Computed values

With HSE03, we obtain for BaSrZr2O6 (space group Fm-3m) a calculated band gap of 4.52 eV.
Calculations on Cr3Fe3Sn2 (space group P-6m2) with vdW-DF-cx yield a calculated band gap of 0.00 eV.